First-principles data

compound & method & remark & I-H distance (broken bond, in the product) [Å] & I-H Mayer bond order (broken bond, in the product) & Ni-I distance (new bond in the product) [Å] & Ni-I Mayer bond order (new bond in the product) & Ni-H distance (new bond in the product) [Å] & Ni-H Mayer bond order (new bond in the product) \\
\hline
vapor-phase oxidative addition (OA) step NiCl$_{2}$ + HI → NiHCl$_{2}$I & ωB97X-D3(BJ) & spin-contaminated; a species has a lower, rearranged form & 4.03 & 0.04 & 2.63 & 0.47 & 1.42 & 0.77 \\